Computed values

B20 RhGe (P213), (001) surface, 12.1 Å film
functional: PET-OMAD-S (machine-learned potential)
surface energy: 1.27 J/m²